DFT results

According to rev-vdW-DF2, the band of the N-H stretch of weakly hydrogen-bonded NH bonded to Al and Si (one mode per cell) at the reacting site after the step N-H* + SiMe3(NMe2) → N-SiMe3* + HNMe2 on (NH₂ + H)/AlN(101̄0) at full coverage (one NH₂ atop each surface Al, one H atop each surface N) (0.9 nm² surface cell) (remark: the product may have lower forms) has an avg. bond length (stretching bonds) of 1.032 Å.